Calculated properties

- V_O defect in the interface region of a-SiO2 on a-InGaZnO4, 5.9 Å into the amorphous SiO2 from interface 2, total charge 0, reaction: Si-Si + HF → Si-F + H-Si: HSE06 + transition-state theory with a kT/h prefactor (remark: one path at one site in one model; the reactants have a lower arrangement; not checked against measurements) common logarithm of the forward rate coefficient in s⁻¹, with zero-point correction, at 125 °C -6.5, common logarithm of the forward rate coefficient in s⁻¹, with zero-point correction, at 400 °C 1.7
- SiO2 on biaxially strained Si0.75Ge0.25(001) (in-plane lattice constant of Si), Si dangling bond (backed by two Si and one Ge, a centre of the Pb family) near the interface, 0.9 Å into the Si0.75Ge0.25 from interface 1, total charge 0, reaction: Si• + HF → Si-F + H: RPBE + transition-state theory with a kT/h prefactor (remark: one path at one site in one model; the released atom ends up bonded, not free; not checked against measurements) common logarithm of the forward rate coefficient in s⁻¹, with zero-point correction, at 125 °C -2.1, common logarithm of the forward rate coefficient in s⁻¹, with zero-point correction, at 400 °C 4.2
- a Si dangling bond (backed by two Si and one O) near the interface of HfO2/SiO2 on Si(001), 0.6 Å into the Si from interface 1, the upper (001) face of Si against SiO2, total charge 0, reaction: Si• + H2 → Si-H + H: r2SCAN + transition-state theory with a kT/h prefactor (remark: one path at one site in one model; the released atom ends up bonded, not free; the same calculation in HSE06 missed its lab check) common logarithm of the forward rate coefficient in s⁻¹, with zero-point correction, at 125 °C -0.2, common logarithm of the forward rate coefficient in s⁻¹, with zero-point correction, at 400 °C 5.4, log10(k_rev/s⁻¹) with zero-point energy correction at 125 °C 5.9, log10(k_rev/s⁻¹) with zero-point energy correction at 400 °C 9.0
- Ga3≡N• dangling bond near the Al2O3/GaN(0001) interface, 1.1 Å into the GaN from interface 2, the N face, (000-1), of GaN against Al2O3, total charge +1, reaction: among the atoms of N-H + H on an anion, a step that breaks N-H, Al-O, Al-O, Al-O and O-H and forms N-H, Al-O, O-Al, Al-O and O-H: HSE06 + transition-state theory with a kT/h prefactor (remark: one path at one site in one model; a more direct path may be much lower; not checked against measurements) common logarithm of the forward rate coefficient in s⁻¹, with zero-point correction, at 125 °C 2.4, common logarithm of the forward rate coefficient in s⁻¹, with zero-point correction, at 400 °C 6.9, log10(k_rev/s⁻¹) with zero-point energy correction at 125 °C -0.8, log10(k_rev/s⁻¹) with zero-point energy correction at 400 °C 5.1
- a Si dangling bond (backed by one Ge, one O and one Si) near the interface of HfO2/SiO2 on Si0.75Ge0.25(001) strained to Si, 0.6 Å into the Si0.75Ge0.25 from interface 1, the upper (001) face of Si0.75Ge0.25 against SiO2, total charge 0, reaction: Si• + HF → Si-F + H: HSE06 + transition-state theory with a kT/h prefactor (remark: one path at one site in one model; the released atom ends up bonded, not free; an end point may not be fully relaxed; the reactants have a lower arrangement; not checked against measurements) common logarithm of the forward rate coefficient in s⁻¹, with zero-point correction, at 125 °C 1.8, common logarithm of the forward rate coefficient in s⁻¹, with zero-point correction, at 400 °C 6.6
- O₂Si-back-bonded Si dangling bond near the SiO2/Si(111) interface, 1.4 Å into the amorphous SiO2 from interface 1, total charge 0, reaction: Si• + H2 → Si-H + H: HSE06 + transition-state theory with a kT/h prefactor (remark: one path at one site in one model; the released atom ends up bonded, not free; an end point may not be fully relaxed; more than one step, with one saddle converged; this method missed its lab check) common logarithm of the forward rate coefficient in s⁻¹, with zero-point correction, at 125 °C 7.1, common logarithm of the forward rate coefficient in s⁻¹, with zero-point correction, at 400 °C 9.7
- intact Zn–O bond near the amorphous Al2O3/amorphous InGaZn4O7 interface, 0.2 Å into the amorphous Al2O3 from interface 1, total charge 0, reaction: Zn-O + H2 → Zn-H + H-O: HSE06 + transition-state theory with a kT/h prefactor (remark: one path at one site in one model; not checked against measurements) common logarithm of the forward rate coefficient in s⁻¹, with zero-point correction, at 125 °C -7.8, common logarithm of the forward rate coefficient in s⁻¹, with zero-point correction, at 400 °C 0.9, log10(k_rev/s⁻¹) with zero-point energy correction at 125 °C 8.8, log10(k_rev/s⁻¹) with zero-point energy correction at 400 °C 10.7
- O vacancy near the interfaces of Hf0.5Zr0.5O2 over SiO2 on Si(001), 0.1 Å into the amorphous SiO2 from interface 2, the first interface of SiO2 with Hf0.5Zr0.5O2, total charge 0, reaction: the O vacancy + H2 → 2 H on its cations: r2SCAN + transition-state theory with a kT/h prefactor (remark: one path at one site in one model; not checked against measurements) common logarithm of the forward rate coefficient in s⁻¹, with zero-point correction, at 125 °C 9.5, common logarithm of the forward rate coefficient in s⁻¹, with zero-point correction, at 400 °C 11.1, log10(k_rev/s⁻¹) with zero-point energy correction at 125 °C -18.1, log10(k_rev/s⁻¹) with zero-point energy correction at 400 °C -5.2
- normal O site near the interface of an amorphous HfO2 film on amorphous In3GaZn2O8, 1.1 Å into the amorphous HfO2 from interface 1, total charge +1, reaction: O-H → H on another O, sought towards the channel's middle: HSE06 + transition-state theory with a kT/h prefactor (remark: one path at one site in one model; not checked against measurements) common logarithm of the forward rate coefficient in s⁻¹, with zero-point correction, at 125 °C 0.4, common logarithm of the forward rate coefficient in s⁻¹, with zero-point correction, at 400 °C 5.8, log10(k_rev/s⁻¹) with zero-point energy correction at 125 °C 8.6, log10(k_rev/s⁻¹) with zero-point energy correction at 400 °C 10.6
- regular Al-O bond near the interface of Al2O3 on Ge(001), 0.9 Å into the amorphous Al2O3 from interface 1, the upper (001) face of Ge against Al2O3, total charge 0, reaction: Al-O + H2 → Al-H + H-O: HSE06 + transition-state theory with a kT/h prefactor (remark: one path at one site in one model; not checked against measurements) common logarithm of the forward rate coefficient in s⁻¹, with zero-point correction, at 125 °C -15.8, common logarithm of the forward rate coefficient in s⁻¹, with zero-point correction, at 400 °C -3.8
- V_O defect in the interface region of a-HfO2 on a-InGaZnO4, 6.7 Å into the amorphous InGaZnO4 from interface 2, total charge +1, reaction: H in the O vacancy → the vacancy + H on a nearby anion: HSE06 + transition-state theory with a kT/h prefactor (remark: one path at one site in one model; not checked against measurements) common logarithm of the forward rate coefficient in s⁻¹, with zero-point correction, at 125 °C -5.7, common logarithm of the forward rate coefficient in s⁻¹, with zero-point correction, at 400 °C 2.1, log10(k_rev/s⁻¹) with zero-point energy correction at 125 °C 3.7, log10(k_rev/s⁻¹) with zero-point energy correction at 400 °C 7.7
- •Si≡C_3 centre near the polar-face 4H-SiC/SiO2 interface, 0.8 Å into the 4H-SiC from interface 1, the Si face, (0001), of 4H-SiC against SiO2, total charge 0, reaction: Si• + H2 → Si-H + H: r2SCAN + transition-state theory with a kT/h prefactor (remark: one path at one site in one model; the released atom ends up bonded, not free; the same calculation in HSE06 missed its lab check) common logarithm of the forward rate coefficient in s⁻¹, with zero-point correction, at 125 °C 2.8, common logarithm of the forward rate coefficient in s⁻¹, with zero-point correction, at 400 °C 7.2, log10(k_rev/s⁻¹) with zero-point energy correction at 125 °C -11.2, log10(k_rev/s⁻¹) with zero-point energy correction at 400 °C -1.1
- As dangling bond, one As, one Ga and one In backbond, near the Al2O3/In0.5Ga0.5As(001) interface with As-terminated In0.5Ga0.5As, 1.4 Å into the In0.5Ga0.5As from interface 2, the lower As-terminated (001) face of In0.5Ga0.5As against Al2O3, total charge 0, reaction: As-H → bare As + H on a nearby anion: HISS + transition-state theory with a kT/h prefactor (remark: one path at one site in one model; not checked against measurements) common logarithm of the forward rate coefficient in s⁻¹, with zero-point correction, at 125 °C 4.1, common logarithm of the forward rate coefficient in s⁻¹, with zero-point correction, at 400 °C 7.9
- V_O near the interface of amorphous HfO2 deposited on monolayer WSe2, 2.0 Å into the amorphous HfO2 from interface 1, total charge +1, reaction: H in the O vacancy → the vacancy + H on a nearby anion: HSE06+D3(BJ) + transition-state theory with a kT/h prefactor (remark: one path at one site in one model; not checked against measurements) common logarithm of the forward rate coefficient in s⁻¹, with zero-point correction, at 125 °C -21.1, common logarithm of the forward rate coefficient in s⁻¹, with zero-point correction, at 400 °C -7.0, log10(k_rev/s⁻¹) with zero-point energy correction at 125 °C 9.0, log10(k_rev/s⁻¹) with zero-point energy correction at 400 °C 10.8
- V_O defect in the interface region of a-Al2O3 on a-InGaZnO4, 2.0 Å into the amorphous Al2O3 from interface 1, total charge +1, reaction: H in the O vacancy → the vacancy + H on a nearby anion: HISS + transition-state theory with a kT/h prefactor (remark: one path at one site in one model; not checked against measurements) common logarithm of the forward rate coefficient in s⁻¹, with zero-point correction, at 125 °C -18.6, common logarithm of the forward rate coefficient in s⁻¹, with zero-point correction, at 400 °C -5.5
- near-interface V_O, monoclinic HfO2(001) on amorphous SiO2, 6.0 Å into the amorphous SiO2 from interface 1, total charge 0, reaction: Si-Si + H2 → Si-H + H-Si: r2SCAN + transition-state theory with a kT/h prefactor (remark: one path at one site in one model; an end point may not be fully relaxed; the path dips below its start; the reactants have a lower arrangement; not checked against measurements) common logarithm of the forward rate coefficient in s⁻¹, with zero-point correction, at 125 °C -18.1, common logarithm of the forward rate coefficient in s⁻¹, with zero-point correction, at 400 °C -5.2